Computed values

When an AuGa₂/Ga₂AsP(110) Schottky junction is calculated with r²SCAN with HSE06 band edges (remark: this method failed a lab check: a barrier's change between two contacts on one III–V crystal; this method failed a lab check: a barrier's change between two nitrides or other such compounds on Si or Ge), the barrier height ΦBn is 1.25 eV and the barrier height ΦBp is 0.563 eV.
We ran r²SCAN+rVV10 with HSE06 band edges on the orthorhombic YSi(010)/orthorhombic AlTaO₄(010) contact, coincidence cell 2 (remark: this method failed a lab check: a barrier's change between two metals on one substrate) and found that its barrier height ΦBn is 0.262 eV and its barrier height ΦBp is 4.72 eV.